Simulation summary

[r²SCAN+rVV10] rhodium(111) [Fm-3m]/thallium(0001) [P6_3/mmc] stack: work of separation = 2.56 J/m², smallest cross-interface atomic separation = 2.68 Å, Φ(Rh) − Φ(Tl) = 1.59 eV